Simulation summary

1. yttrium zirconium nitride (Y₇Zr₈N₁₆) (R3̄m, no. 166), (0001) slab: DFT (PBEsol) surface energy 0.6 J/m2
2. NaGdIn₁₁Al₃F₂₄ (Cmmm, no. 65): r2SCAN meta-GGA (remark: the magnetic order is undecided) largest atomic moment 6.88 μB, magnetisation 0.12 T
3. thallium titanium niobium oxide (Tl₆Ti₅Nb₇O₃₀) (Cm, no. 8): r2SCAN meta-GGA formation energy -2.7 eV/atom
4. rhodium zinc telluride (Rh₂ZnTe) (Fm3̄m, no. 225): r2SCAN meta-GGA density 10.63 g/cm³, energy above competing phases 285 meV/atom, cohesive energy 3.79 eV/atom, states at Fermi level 0.90 per eV per atom
5. In₄AsP₃ (I4̄2m, no. 121), (101) slab: r2SCAN meta-GGA surface energy 0.9 J/m2
6. Rb₃Pd₉Ge₄Si₂ (Imma, no. 74): r2SCAN meta-GGA elongation of the equilibrium shape 1.07, flatness of the equilibrium shape 1.06, share of the equilibrium shape on its main form of face 36 %, mean surface energy of the equilibrium shape 0.81 J/m², sphericity of the equilibrium shape 0.94
7. BiAlB2O6 (C2/c), neutral O vacancy, O-rich: r2SCAN meta-GGA formation energy 4.1 eV
8. yttrium technetium oxide (Y₂TcO₅) (I4/m, no. 87): HSE06 hybrid DFT calculated least direct gap 2.00 eV, calculated band gap with spin-orbit coupling 1.87 eV
9. barium gold oxide (BaAu₂O₂) (I4₁/amd, no. 141), (103) slab: r2SCAN+rVV10 surface energy 0.8 J/m2
10. TaMo3Si8 (P4/mmm), interstitial H: r2SCAN meta-GGA binding energy of one added H atom -0.82 eV, volume that one added H atom takes up 2.5 Å³, change of the cell's net moment with one H atom added 0.00 μB
11. AcPd₄Au intermetallic (Cmmm, no. 65): r2SCAN meta-GGA volume 19 Å³/atom
12. barium gallium germanide (Ba₄Ga₈Ge₁₅) (I4̄2m, no. 121), (001) slab: r2SCAN meta-GGA ionization energy 3.6 eV
13. Cs₃SbO (P4̄m2, no. 115): r2SCAN meta-GGA density 4.37 g/cm³, energy above competing phases 78 meV/atom, cohesive energy 2.46 eV/atom
14. Na2BeSiSe4 (C2/c): r2SCAN, averaged at 300 K, over all directions mean hole mass 1.14 mₑ
15. Gd₂Ti₂O₅Se₂ (I4/mmm, no. 139): r2SCAN meta-GGA formation energy -3.1 eV/atom
16. SrHfSiO₅ (C2/c, no. 15), (100) slab, against: GaN: band alignment (HSE06, as a correction to r2SCAN) barrier for electrons from GaN by HSE06 2.25 eV, barrier for holes from GaN by HSE06 1.01 eV, limiting barrier from GaN by HSE06 at the most stable face 1.01 eV